DFT results

Within DFT (r2SCAN), a neutral zirconium-site vacancy (V_{Zr}) in NiZrF₆ (No. 148) (32-site supercell) is found to have an avg. 1NN radial relaxation around the defect (+ outward, − inward) of 0.247 Å and a maximum host-atom displacement Δr_max of 0.249 Å.
A neutral gallium-site vacancy (V_{Ga}) (next to 1 As and 3 P) in Ga₃P₂As (No. 31) (24-site supercell) was studied in DFT (r2SCAN), where its avg. 1NN radial relaxation around the defect (+ outward, − inward) equals -0.112 Å and its maximum host-atom displacement Δr_max equals 0.256 Å.
A neutral oxygen-site vacancy (V_{O}) (site 2 of 4) in AsNbO₄ (No. 4) (24-site supercell) was studied in hybrid DFT (HSE06), where its avg. 1NN radial relaxation around the defect (+ outward, − inward) equals -0.243 Å and its maximum host-atom displacement Δr_max equals 0.625 Å.
Neutral tin on the zirconium site (Sn_{Zr}) (6-fold site) in Zr₁₀NiSnSb₄ (No. 5) (32-site supercell) was studied in DFT (r2SCAN), where its avg. 1NN radial relaxation around the defect (+ outward, − inward) equals 0.094 Å and its maximum host-atom displacement Δr_max equals 0.188 Å.
A neutral hafnium-site vacancy (V_{Hf}) (site 1 of 4) in Hf₄S₃Se₃Te₂ (No. 156) (36-site supercell) was studied in r2SCAN+D3(BJ), where its avg. 1NN radial relaxation around the defect (+ outward, − inward) equals -0.079 Å and its maximum host-atom displacement Δr_max equals 0.123 Å.
Within DFT (r2SCAN), a neutral calcium-site vacancy (V_{Ca}) in CaGaI₃ (No. 12) (30-site supercell) is found to have an avg. 1NN radial relaxation around the defect (+ outward, − inward) of 0.256 Å and a maximum host-atom displacement Δr_max of 1.097 Å.
Within hybrid DFT (HSE06), neutral tellurium on the selenium site (Te_{Se}) (next to 3 Cd and 1 Hg) in Cd₂HgSe₂Te (No. 8) (36-site supercell) is found to have an avg. 1NN radial relaxation around the defect (+ outward, − inward) of 0.128 Å and a maximum host-atom displacement Δr_max of 0.144 Å.
A neutral Al-on-As antisite (next to 4 Ga) in Ga3AlN2As2 (Pm) (32-atom cell) was studied in DFT (r2SCAN), where its avg. 1NN radial relaxation around the defect (+ outward, − inward) equals -0.389 Å and its maximum host-atom displacement Δr_max equals 1.092 Å.
A neutral bismuth-site vacancy (V_{Bi}) in BiGaSnTe (No. 160) (28-site supercell) was studied in r2SCAN+D3(BJ), where its avg. 1NN radial relaxation around the defect (+ outward, − inward) equals -0.527 Å and its maximum host-atom displacement Δr_max equals 0.600 Å.
Neutral gallium on the arsenic site (Ga_{As}) in Ga₄N₂PAs (No. 6) (32-site supercell) was studied in DFT (r2SCAN), where its avg. 1NN radial relaxation around the defect (+ outward, − inward) equals -0.016 Å and its maximum host-atom displacement Δr_max equals 0.291 Å.
A neutral O vacancy (next to 1 Ag and 3 Ga) in Ag2CrGaO4 (C2/m) (32-atom cell) was studied in DFT (r2SCAN), where its avg. 1NN radial relaxation around the defect (+ outward, − inward) equals -0.129 Å and its maximum host-atom displacement Δr_max equals 0.529 Å.
Within DFT (r2SCAN), a neutral Se-on-As antisite in Sc8As3Te3Se (R-3m) (30-atom cell) is found to have an avg. 1NN radial relaxation around the defect (+ outward, − inward) of 0.038 Å and a maximum host-atom displacement Δr_max of 0.049 Å.
Within DFT (r2SCAN), neutral cobalt on the ruthenium site (Co_{Ru}) in MgRuCoSi (No. 216) (32-site supercell) is found to have an avg. 1NN radial relaxation around the defect (+ outward, − inward) of -0.026 Å and a maximum host-atom displacement Δr_max of 0.053 Å.
A neutral N vacancy (2-fold site) in SrN6 (Fddd) (56-atom cell) was studied in hybrid DFT (HSE06), where its avg. 1NN radial relaxation around the defect (+ outward, − inward) equals -0.587 Å and its maximum host-atom displacement Δr_max equals 0.595 Å.
Within DFT (r2SCAN), a neutral barium-site vacancy (V_{Ba}) (next to 8 Au and 4 Si) in Ba₂Au₃Si (No. 25) (24-site supercell) is found to have an avg. 1NN radial relaxation around the defect (+ outward, − inward) of -0.016 Å and a maximum host-atom displacement Δr_max of 0.080 Å.
A neutral Ti vacancy (next to 4 Ni, 6 Si and 2 Ti) in HfTi3Ni3Si5 (Pm) (24-atom cell) was studied in DFT (r2SCAN), where its avg. 1NN radial relaxation around the defect (+ outward, − inward) equals -0.025 Å and its maximum host-atom displacement Δr_max equals 0.970 Å.
Within DFT (r2SCAN), neutral nickel on the rhodium site (Ni_{Rh}) in Ba₂RhNi (No. 160) (28-site supercell) is found to have an avg. 1NN radial relaxation around the defect (+ outward, − inward) of -0.071 Å and a maximum host-atom displacement Δr_max of 0.071 Å.
Neutral zirconium on the silver site (Zr_{Ag}) in ZrAgCu (No. 187) (36-site supercell) was studied in DFT (r2SCAN), where its avg. 1NN radial relaxation around the defect (+ outward, − inward) equals 0.065 Å and its maximum host-atom displacement Δr_max equals 0.109 Å.
Neutral antimony on the indium site (Sb_{In}) (site 4 of 5) in ordered InP₀.₈Sb₀.₂ (No. 8) (30-site supercell) was studied in DFT (r2SCAN), where its avg. 1NN radial relaxation around the defect (+ outward, − inward) equals 0.129 Å and its maximum host-atom displacement Δr_max equals 0.200 Å.
Within DFT (r2SCAN), a neutral Ti vacancy (6-fold site) in Ti3Nb2Al2C3 (R-3m) (40-atom cell) is found to have an avg. 1NN radial relaxation around the defect (+ outward, − inward) of 0.076 Å and a maximum host-atom displacement Δr_max of 0.077 Å.
Neutral niobium on the palladium site (Nb_{Pd}) in NbFe₂Pd (No. 123) (32-site supercell) was studied in DFT (r2SCAN), where its avg. 1NN radial relaxation around the defect (+ outward, − inward) equals 0.043 Å and its maximum host-atom displacement Δr_max equals 0.063 Å.
A neutral Ir-on-Sn antisite (site 2 of 3) in Sr2Ir3AgSn4 (P-4m2) (30-atom cell) was studied in DFT (r2SCAN), where its avg. 1NN radial relaxation around the defect (+ outward, − inward) equals -0.097 Å and its maximum host-atom displacement Δr_max equals 0.098 Å.
A neutral germanium-site vacancy (V_{Ge}) (site 11 of 14) in SnGe₁₄C (No. 156) (48-site supercell) was studied in DFT (r2SCAN), where its avg. 1NN radial relaxation around the defect (+ outward, − inward) equals -0.329 Å and its maximum host-atom displacement Δr_max equals 0.350 Å.
A neutral cadmium-site vacancy (V_{Cd}) (site 3 of 3) in MgCd₅Te₆ (No. 146) (24-site supercell) was studied in DFT (r2SCAN), where its avg. 1NN radial relaxation around the defect (+ outward, − inward) equals -0.169 Å and its maximum host-atom displacement Δr_max equals 0.261 Å.
A neutral silicon-site vacancy (V_{Si}) (site 3 of 6) in ordered Ge₀.₂₅Si₀.₇₅ (No. 156) (32-site supercell) was studied in DFT (PBEsol), where its avg. 1NN radial relaxation around the defect (+ outward, − inward) equals -0.177 Å and its maximum host-atom displacement Δr_max equals 0.559 Å.
A neutral aluminum-site vacancy (V_{Al}) (next to 10 Al) in LaPdAl₁₁ (No. 2) (26-site supercell) was studied in DFT (r2SCAN), where its avg. 1NN radial relaxation around the defect (+ outward, − inward) equals -0.056 Å and its maximum host-atom displacement Δr_max equals 0.139 Å.
A neutral Pt vacancy (next to 8 Pt and 4 Zr) in ZrVPt6 (P4/mmm) (32-atom cell) was studied in DFT (r2SCAN), where its avg. 1NN radial relaxation around the defect (+ outward, − inward) equals -0.045 Å and its maximum host-atom displacement Δr_max equals 0.093 Å.
Neutral tin on the titanium site (Sn_{Ti}) in WTi₂SnS₈ (No. 12) (36-site supercell) was studied in DFT (r2SCAN), where its avg. 1NN radial relaxation around the defect (+ outward, − inward) equals 0.103 Å and its maximum host-atom displacement Δr_max equals 0.329 Å.
Neutral hafnium on the vanadium site (Hf_{V}) in HfTa₂VC₃ (No. 160) (28-site supercell) was studied in DFT (r2SCAN), where its avg. 1NN radial relaxation around the defect (+ outward, − inward) equals 0.080 Å and its maximum host-atom displacement Δr_max equals 0.080 Å.
Neutral phosphorus on the bromine site (P_{Br}) in Zn₂PBr (No. 122) (32-site supercell) was studied in DFT (r2SCAN), where its avg. 1NN radial relaxation around the defect (+ outward, − inward) equals -0.334 Å and its maximum host-atom displacement Δr_max equals 0.343 Å.
A neutral Ga vacancy in NbFeNiGa (F-43m) (32-atom cell) was studied in DFT (PBEsol), where its avg. 1NN radial relaxation around the defect (+ outward, − inward) equals -0.057 Å and its maximum host-atom displacement Δr_max equals 0.076 Å.
Within DFT (r2SCAN), a neutral barium-site vacancy (V_{Ba}) (site 2 of 2) in Ba₃In₂WO₉ (No. 164) (45-site supercell) is found to have an avg. 1NN radial relaxation around the defect (+ outward, − inward) of 0.121 Å and a maximum host-atom displacement Δr_max of 0.234 Å.